First-principles data

PdRhO2 (R-3m) by r2SCAN => shear elastic modulus 59 GPa, Young's modulus E 162 GPa
TlSe-type thallium indium disulfide by r2SCAN => shear elastic modulus 13 GPa, Young's modulus E 34 GPa
lithium cuprate (Li2CuO2) (Immm, orthorhombic) by r2SCAN+U => shear elastic modulus 50 GPa, Young's modulus E 129 GPa
Ca3(BO3)As (P6_3/mmc, hexagonal) by r2SCAN+rVV10 => shear elastic modulus 50 GPa, Young's modulus E 122 GPa
δ-tantalum nitride (Fm-3m, cubic) by r2SCAN => shear elastic modulus 120 GPa, Young's modulus E 324 GPa [expt.: TaN (hcp): Young's modulus = 575.6 GPa]
C14 NbMn2 by r2SCAN => shear elastic modulus 100 GPa, Young's modulus E 232 GPa
Fe2Be (I4/mcm, tetragonal) by r2SCAN => shear elastic modulus 115 GPa, Young's modulus E 277 GPa
alpha-lithium oxide by r2SCAN => shear elastic modulus 76 GPa, Young's modulus E 176 GPa [expt.: Young's modulus = 140 GPa (ceramic)]